Pt6CoAl2 [Fmmm]; r2SCAN; E_f -0.7 eV/atom